| formula | symmetry | functional | silver electric field gradient (Vzz) [×10²¹ V/m²] | EFG asymmetry (Ag) | lead electric field gradient (Vzz) [×10²¹ V/m²] | EFG asymmetry (Pb) |
|---|---|---|---|---|---|---|
| orthorhombic K2AgPbCl5 | Cmc21 | r2SCAN+rVV10 | 10.5 | 0.46 | 5.20 | 0.65 |